DFT results

the gas-phase ligand exchange Pt(MeCp)(CH3)3 + AlH(CH3)2 → PtH(MeCp)(CH3)2 + Al(CH3)3 / r²SCAN-D4//ωB97X-D3(BJ) (remark: not checked against measurements) / ΔHTS (298 K, singlet, step 1 of 2, vs. separated reactants): 21.0 kJ mol⁻¹
the gas-phase ligand exchange TiCl4 + Al(C2H5)3 → Ti(C2H5)Cl3 + Al(C2H5)2Cl / PW6B95-D3(BJ)//ωB97X-D3(BJ) (remark: not checked against measurements) / ΔHTS (298 K, singlet, step 1 of 2, vs. separated reactants): -25.3 kJ mol⁻¹
the gas-phase ligand exchange MoCp(CO)2(NO) + AlCl3 → MoCl(CO)2(NO) + AlCpCl2 / PBE0-D3(BJ)//ωB97X-D3(BJ) (remark: not checked against measurements) / ΔHTS (298 K, singlet, step 1 of 2, vs. separated reactants): 23.7 kJ mol⁻¹
gas-phase ligand exchange between SiCl4 and AlH3 to form SiHCl3 and AlH2Cl / r²SCAN-D4//ωB97X-D3(BJ) (remark: not checked against measurements) / ΔHTS (298 K, singlet, step 2 of 2, vs. separated reactants): -3.6 kJ mol⁻¹
the gas-phase oxidative addition Ir(MeCp) + CH4 → IrH(MeCp)(CH3) / r²SCAN-D4//ωB97X-D3(BJ) (remark: the same calculation in ωB97M-V missed its lab check on activation energies; DFT didn't confirm the whole path; strong spin-orbit coupling is left out) / enthalpy of the transition state at 298 K relative to the separated reactants for step 2 of 2 on the triplet pathway: -76.2 kJ mol⁻¹
gas-phase silylation Ir(C2H4)2Cp + SiH4 → Ir(C2H4)2(SiH3) + CpH / ωB97M-V//ωB97X-D3(BJ) (remark: not checked against measurements) / ΔHTS (298 K, singlet, step 1 of 2, vs. separated reactants): 105.3 kJ mol⁻¹
gas-phase silylation Rh(C2H4)2(acac) + Si2H6 → Rh(C2H4)2(SiH3) + SiH3OC(CH3)(CHC(CH3)(O)), acac: acetylacetonate / PBE0-D3(BJ)//ωB97X-D3(BJ) (remark: not checked against measurements; a far lower saddle may exist) / ΔHTS (298 K, singlet, step 1 of 2, vs. separated reactants): 49.4 kJ mol⁻¹
gas-phase reaction HN(CH3)2 + Si(OCH3)(OSiH3)3 → CH3OH + Si(OSiH3)3(N(CH3)2), second reactant: a molecular model of a methoxy group; surface modeled: silica / r²SCAN-D4//ωB97X-D3(BJ) (remark: not checked against measurements) / ΔHTS (298 K, singlet, step 1 of 2, vs. separated reactants): 82.8 kJ mol⁻¹
gas-phase ligand exchange Pt(MeCp)(CH3)3 + AlH3 → PtH(CH3)3 + AlH2(MeCp) / PBE0-D3(BJ)//ωB97X-D3(BJ) (remark: not checked against measurements) / ΔHTS (298 K, singlet, step 1 of 2, vs. separated reactants): -4.1 kJ mol⁻¹
gas-phase reaction MoO2I2 + N2H4 → MoO2(NH2NH)I + HI / CCSD(T)//ωB97X-D3(BJ) (remark: the same calculation in ωB97M-V missed its lab check on activation energies; its basis overbinds saddles with such heavy atoms, so the barrier is probably too low) / ΔHTS (298 K, singlet, step 2 of 2, vs. separated reactants): 3.5 kJ mol⁻¹
the gas-phase protolysis TiBr4 + N2H4 → Ti(NH2NH)Br3 + HBr / PW6B95-D3(BJ)//ωB97X-D3(BJ) (remark: the same calculation in ωB97M-V missed its lab check on activation energies; one step's saddle wasn't found in DFT) / ΔHTS (298 K, singlet, step 2 of 2, vs. separated reactants): -7.0 kJ mol⁻¹
gas-phase ligand exchange between RhCl(CO)2 and BH3 to form RhH(CO)2 and BH2Cl / r²SCAN-D4//ωB97X-D3(BJ) (remark: not checked against measurements) / ΔHTS (298 K, singlet, step 2 of 2, vs. separated reactants): -136.1 kJ mol⁻¹